Simulation summary

Crystal & System & Theory & Anion relaxation energy (E$_{relaxed}$ − E$_{neutral}$ geometry) [eV] \\
\hline
gaseous Fe(acac)3 & name: tris(acetylacetonato)iron & ωB97M-V//ωB97X-D3(BJ) & -0.32 \\
gaseous TeCl(NEt2) & name: chloro(diethylamido)tellurium & ωB97M-V//ωB97X-D3(BJ) & -1.21 \\